* GeBi2Te4 in R-3m, ultrathin sheet, 2 layers: rev-vdW-DF2 IP 5.03 eV
* C15 NbCr2: LDA (remark: doubtful: the average over energy may be far from the value at the Fermi level itself, and can even change the other way) average DOS within approximately ±0.4 eV of the Fermi level 1.033 states/eV per atom
* TiTa3O8 in P2/m: PET-OMat-S (machine-learned potential) compression modulus 221 GPa
* lithium thiogallate (LiGaS2) in Pna21, (100) face, 9.8 Å film: HSE06@PBE theoretical E_gap 3.61 eV; vs measured: bulk LiGaS2 (Pna21): band gap 4.15 eV